Simulation summary

atomic Ni adsorbed on Al/Ni-terminated NiAl(110) precovered with 2.4 Ni(Cp) per nm², 1.64 nm² cell
functional: r2SCAN+rVV10//rev-vdW-DF2
remark: the same calculation in rev-vdW-DF2 missed its lab check on clean surfaces
E_form relative to bulk Ni: 0.67 eV